Computed values

the reaction CCCCC* → CCCC* + C* on Ir(211) was studied in harmonic transition-state theory on r2SCAN+rVV10//rev-vdW-DF2 (remark: the same calculation in rev-vdW-DF2 missed its lab check on barriers), where its decadic logarithm of the forward rate coefficient in s⁻¹ at 200 °C equals -1.6, its decadic logarithm of the forward rate coefficient in s⁻¹ at 300 °C equals 0.9, its decadic logarithm of the forward rate coefficient in s⁻¹ at 400 °C equals 2.6 and its log10(k_rev/s⁻¹) at 300 °C, per site at unit coverages equals -4.6.
Within harmonic transition-state theory on rev-vdW-DF2, the reaction CH2CHC(O)CHC* → CHCHC(O)CHC* + H* on Ru(0001) (remark: this method missed its lab check on barriers) is found to have a decadic logarithm of the forward rate coefficient in s⁻¹ at 200 °C of 9.7, a decadic logarithm of the forward rate coefficient in s⁻¹ at 300 °C of 10.2, a decadic logarithm of the forward rate coefficient in s⁻¹ at 400 °C of 10.6 and a log10(k_rev/s⁻¹) at 300 °C, per site at unit coverages of 7.2.
Within harmonic transition-state theory on rev-vdW-DF2, the surface reaction CH3CH2CH2* → CH3CH2CH* + H* on the Si-terminated IrSi(011) surface (axes b < a < c) (remark: this method missed its lab check on barriers) is found to have a decadic logarithm of the forward rate coefficient in s⁻¹ at 200 °C of 3.1, a decadic logarithm of the forward rate coefficient in s⁻¹ at 300 °C of 4.8, a decadic logarithm of the forward rate coefficient in s⁻¹ at 400 °C of 6.0 and a log10(k_rev/s⁻¹) at 300 °C, per site at unit coverages of 8.6.
Within harmonic transition-state theory on optB88-vdW//rev-vdW-DF2, scission of surface-bound CHNC into surface-bound CH and CN on Mo(111) (remark: the same calculation in rev-vdW-DF2 missed its lab check on barriers) is found to have a decadic logarithm of the forward rate coefficient in s⁻¹ at 200 °C of 6.1, a decadic logarithm of the forward rate coefficient in s⁻¹ at 300 °C of 7.3, a decadic logarithm of the forward rate coefficient in s⁻¹ at 400 °C of 8.2 and a log10(k_rev/s⁻¹) at 300 °C, per site at unit coverages of -1.6.
Within harmonic transition-state theory on RPBE//rev-vdW-DF2, the decomposition of adsorbed CHNH to adsorbed HCN and adsorbed H on the silicon-terminated (10-11) face of hexagonal MoSi2 is found to have a decadic logarithm of the forward rate coefficient in s⁻¹ at 200 °C of 2.0, a decadic logarithm of the forward rate coefficient in s⁻¹ at 300 °C of 4.0, a decadic logarithm of the forward rate coefficient in s⁻¹ at 400 °C of 5.4 and a log10(k_rev/s⁻¹) at 300 °C, per site at unit coverages of 4.5.
Within harmonic transition-state theory on rev-vdW-DF2, RhH(CO)2* → Rh(CO)2* + H* on Rh(111) (remark: this method missed its lab check on barriers) is found to have a decadic logarithm of the forward rate coefficient in s⁻¹ at 200 °C of 11.8, a decadic logarithm of the forward rate coefficient in s⁻¹ at 300 °C of 12.1, a decadic logarithm of the forward rate coefficient in s⁻¹ at 400 °C of 12.4 and a log10(k_rev/s⁻¹) at 300 °C, per site at unit coverages of 10.9.
Within harmonic transition-state theory on r2SCAN+rVV10//rev-vdW-DF2, Al(Me-amd)Cl* → AlCl* + Me-amd* on the Al/Co-terminated CoAl(110) surface (Me-amd: N,N'-dimethylacetamidinate) (remark: the same calculation in rev-vdW-DF2 missed its lab check on barriers; the slab's lower magnetic state isn't used) is found to have a decadic logarithm of the forward rate coefficient in s⁻¹ at 200 °C of 8.5, a decadic logarithm of the forward rate coefficient in s⁻¹ at 300 °C of 8.8, a decadic logarithm of the forward rate coefficient in s⁻¹ at 400 °C of 9.0 and a log10(k_rev/s⁻¹) at 300 °C, per site at unit coverages of 9.1.
Within harmonic transition-state theory on r2SCAN+rVV10//rev-vdW-DF2, the reaction SiH2Cl* → SiHCl* + H* on Si-terminated PtSi(011) (axes b < a < c) (remark: the same calculation in rev-vdW-DF2 missed its lab check on barriers) is found to have a decadic logarithm of the forward rate coefficient in s⁻¹ at 200 °C of 6.7, a decadic logarithm of the forward rate coefficient in s⁻¹ at 300 °C of 7.6, a decadic logarithm of the forward rate coefficient in s⁻¹ at 400 °C of 8.3 and a log10(k_rev/s⁻¹) at 300 °C, per site at unit coverages of 5.1.
Within harmonic transition-state theory on r2SCAN+rVV10//rev-vdW-DF2, the reaction iPr-amd* → CH3CH(CH3)NC(CH3)NC(CH3)CH3* + H* on Co/Si-terminated CoSi(100) (iPr-amd: N,N'-diisopropylacetamidinate) (remark: the same calculation in rev-vdW-DF2 missed its lab check on barriers; the slab's lower magnetic state isn't used) is found to have a decadic logarithm of the forward rate coefficient in s⁻¹ at 200 °C of 4.3, a decadic logarithm of the forward rate coefficient in s⁻¹ at 300 °C of 5.7, a decadic logarithm of the forward rate coefficient in s⁻¹ at 400 °C of 6.7 and a log10(k_rev/s⁻¹) at 300 °C, per site at unit coverages of 7.5.
Within harmonic transition-state theory on optB88-vdW//rev-vdW-DF2, the elementary step Al(CH3)ClF* + * → Al(CH3)Cl* + F* on Al3Ti(110) with Al termination (remark: the same calculation in rev-vdW-DF2 missed its lab check on barriers) is found to have a decadic logarithm of the forward rate coefficient in s⁻¹ at 200 °C of 6.9, a decadic logarithm of the forward rate coefficient in s⁻¹ at 300 °C of 8.0, a decadic logarithm of the forward rate coefficient in s⁻¹ at 400 °C of 8.7, a log10(k_rev/s⁻¹) at 300 °C, per site at unit coverages of 11.5 and a log10 of the reaction probability per gas-surface collision at 300 °C of 0.0.
Within harmonic transition-state theory on r2SCAN+rVV10//rev-vdW-DF2, the elementary step Al(N(CH3)2)2(Me-amd)* → Al(N(CH3)2)2* + Me-amd* on the mixed Al/Ir termination of IrAl(110) (Me-amd: N,N'-dimethylacetamidinate) (remark: the same calculation in rev-vdW-DF2 missed its lab check on barriers) is found to have a decadic logarithm of the forward rate coefficient in s⁻¹ at 200 °C of 8.7, a decadic logarithm of the forward rate coefficient in s⁻¹ at 300 °C of 9.5, a decadic logarithm of the forward rate coefficient in s⁻¹ at 400 °C of 10.1, a log10(k_rev/s⁻¹) at 300 °C, per site at unit coverages of 4.6 and a log10 of the reaction probability per gas-surface collision at 300 °C of 0.0.
Within harmonic transition-state theory on rev-vdW-DF2, CH2CCHCCH2(ads) → CH2CCH(ads) + CH2C(ads) on mixed-terminated (Al/Sc) Al3Sc(111) (remark: this method missed its lab check on barriers) is found to have a decadic logarithm of the forward rate coefficient in s⁻¹ at 200 °C of 2.6, a decadic logarithm of the forward rate coefficient in s⁻¹ at 300 °C of 4.6, a decadic logarithm of the forward rate coefficient in s⁻¹ at 400 °C of 6.0 and a log10(k_rev/s⁻¹) at 300 °C, per site at unit coverages of 5.2.
the elementary step SiBr2I2* + * → SiBr2I* + I* on Mo3Si(110) with Si termination was studied in harmonic transition-state theory on rev-vdW-DF2 (remark: this method missed its lab check on barriers; the barrier may be too low, as DFT didn't follow the whole path; the saddle is mainly another motion than the bond's breaking), where its decadic logarithm of the forward rate coefficient in s⁻¹ at 200 °C equals 8.8, its decadic logarithm of the forward rate coefficient in s⁻¹ at 300 °C equals 9.5, its decadic logarithm of the forward rate coefficient in s⁻¹ at 400 °C equals 9.9, its log10(k_rev/s⁻¹) at 300 °C, per site at unit coverages equals 4.9 and its log10 of the reaction probability per gas-surface collision at 300 °C equals 0.0.
the elementary step AlH(CH3)2F* + * → Al(CH3)2F* + H* on RuAl(100) with Al termination was studied in harmonic transition-state theory on RPBE//rev-vdW-DF2 (remark: only an estimate, as no saddle converged), where its decadic logarithm of the forward rate coefficient in s⁻¹ at 200 °C equals 6.8, its decadic logarithm of the forward rate coefficient in s⁻¹ at 300 °C equals 7.9, its decadic logarithm of the forward rate coefficient in s⁻¹ at 400 °C equals 8.7 and its log10(k_rev/s⁻¹) at 300 °C, per site at unit coverages equals 9.3.
the elementary step Nb(CH3)Cl2* + * → Nb(CH3)Cl* + Cl* on NbSi2(10-12) with Si termination was studied in harmonic transition-state theory on RPBE//rev-vdW-DF2 (remark: the surface itself rearranges), where its decadic logarithm of the forward rate coefficient in s⁻¹ at 200 °C equals 8.2, its decadic logarithm of the forward rate coefficient in s⁻¹ at 300 °C equals 9.1 and its decadic logarithm of the forward rate coefficient in s⁻¹ at 400 °C equals 9.7.
the reaction SiHBr* → SiH* + Br* on Si-terminated ZrSi2(021) (axes c < a < b) was studied in harmonic transition-state theory on RPBE//rev-vdW-DF2, where its decadic logarithm of the forward rate coefficient in s⁻¹ at 200 °C equals 7.9, its decadic logarithm of the forward rate coefficient in s⁻¹ at 300 °C equals 8.7, its decadic logarithm of the forward rate coefficient in s⁻¹ at 400 °C equals 9.3 and its log10(k_rev/s⁻¹) at 300 °C, per site at unit coverages equals 2.9.